Simulation summary

Compound & Space group & Case & Theory & Remark & Result \\
\hline
ordered InAs$_{0.2}$Sb$_{0.8}$ & No. 166 & (11$\bar{2}$0) slab, 4.2 Å film & rev-vdW-DF2 & - & density of states within about 0.2 eV of the Fermi energy 0.280 states/eV per atom \\
Y$_3$Ag$_2$Al & No. 164 & (10$\bar{1}$0) slab, 17.5 Å film & rev-vdW-DF2 & - & density of states within about 0.2 eV of the Fermi energy 0.849 states/eV per atom \\
Ti$_5$TaIn$_4$ & No. 123 & - & HISS & - & density of states within about 0.2 eV of the Fermi energy 0.409 states/eV per atom \\
La$_2$AlSi & No. 38 & (010) slab, 6.7 Å film & HISS+SOC & - & density of states within about 0.2 eV of the Fermi energy 0.941 states/eV per atom \\
MgRhPdZn & F-43m & - & MVS & - & density of states within about 0.2 eV of the Fermi energy 0.225 states/eV per atom; avg. Fermi velocity v$_F$ 8.121 10⁵ m/s \\
Y$_2$RuCo & - & (110)-oriented film, about 7 Å thick & HSE06 hybrid DFT & - & density of states within about 0.2 eV of the Fermi energy 0.584 states/eV per atom; spin polarisation near the Fermi level -30.43 %; largest atomic spin magnetic moment 1.789 μB \\
MgLaPt$_2$Al$_2$ & No. 164 & (11$\bar{2}$0) slab, 8.8 Å film & r2SCAN meta-GGA & - & density of states within about 0.2 eV of the Fermi energy 0.589 states/eV per atom \\
Ca$_3$Ir$_2$Ge$_4$ & No. 12 & (010) slab, 8.6 Å film & optB88-vdW & - & density of states within about 0.2 eV of the Fermi energy 0.439 states/eV per atom \\
CaPt$_2$GaSn & No. 129 & - & r²SCAN+SOC & - & density of states within about 0.2 eV of the Fermi energy 0.537 states/eV per atom \\
Ti$_6$N$_2$O & No. 162 & (10$\bar{1}$0) slab, 17.8 Å film & vdW-DF3-opt2 & - & density of states within about 0.2 eV of the Fermi energy 0.830 states/eV per atom \\
TaSn & - & (001)-oriented film, about 11 Å thick, with Ga for the outermost Sn & r2SCAN meta-GGA & - & density of states within about 0.2 eV of the Fermi energy 0.525 states/eV per atom \\
Ir$_3$CuZn$_4$ & No. 139 & (100) slab, 4.2 Å film & HSE06 hybrid DFT & - & density of states within about 0.2 eV of the Fermi energy 0.565 states/eV per atom \\
MnFe3PtPd & - & (110) film, about 8 Å thick (on the ordered crystal's own axes), with Ni for the outermost Mn & DFT (PBEsol) & doubtful & density of states within about 0.2 eV of the Fermi energy 1.110 states/eV per atom; spin polarisation near the Fermi level -44.63 % \\
Ca$_3$IrAl$_3$Si$_2$ & No. 189 & (10$\bar{1}$0) slab, 5.9 Å film & r2SCAN meta-GGA & - & density of states within about 0.2 eV of the Fermi energy 1.157 states/eV per atom \\
Y$_5$N & No. 166 & - & HSEsol & - & density of states within about 0.2 eV of the Fermi energy 0.821 states/eV per atom \\
Co$_2$PdSi$_2$ & No. 127 & (100) slab, 9.9 Å film & vdW-DF-C09 & - & density of states within about 0.2 eV of the Fermi energy 0.688 states/eV per atom \\
RuAl$_{12}$ & No. 204 & (001) slab, 3.7 Å film & r²SCAN+rVV10 & doubtful & density of states within about 0.2 eV of the Fermi energy 0.426 states/eV per atom \\
NbPt$_2$ & No. 139 & - & HISS & - & density of states within about 0.2 eV of the Fermi energy 0.332 states/eV per atom; avg. Fermi velocity v$_F$ 6.188 10⁵ m/s \\
Ni$_4$InSn$_6$ & No. 121 & (001) slab, 4.7 Å film & r2SCAN meta-GGA & - & density of states within about 0.2 eV of the Fermi energy 0.587 states/eV per atom \\
Heusler ZrNi$_2$In & No. 225 & (110) slab, 4.4 Å film & DFT (PBEsol) & - & density of states within about 0.2 eV of the Fermi energy 1.101 states/eV per atom \\
NpPd3 & P63/mmc & (0001) surface, 7.1 Å film & r²SCAN+SOC & - & density of states within about 0.2 eV of the Fermi energy 0.741 states/eV per atom; largest atomic spin magnetic moment 3.719 μB; magnitude of the largest atomic orbital magnetic moment 1.571 μB \\
Ti2MoAl3 & Cmmm & (100) surface, 4.1 Å film & HSE06 hybrid DFT & - & density of states within about 0.2 eV of the Fermi energy 0.565 states/eV per atom \\
ScPdP & No. 189 & (10$\bar{1}$0) slab, 17.0 Å film & HISS & - & density of states within about 0.2 eV of the Fermi energy 0.239 states/eV per atom \\
PdAu$_2$ & No. 166 & - & HSE06 hybrid DFT & - & density of states within about 0.2 eV of the Fermi energy 0.294 states/eV per atom \\